DFT results

compound & case & functional & length of the new H-Si bond in the product [Å] \\
\hline
otherwise hydrogen-covered, 2×1-reconstructed (001) surface of silicon & reaction CH2CH(CH3)2* → H* + CH2C(CH3)2(g) (β-hydride elimination; the group's β H atom goes to the Si atom that bore the alkyl) at the two atoms of one dimer (Si-CH2CH(CH3)2 and Si-H), 2.36 nm² cell & r2SCAN+rVV10 & 1.49 \\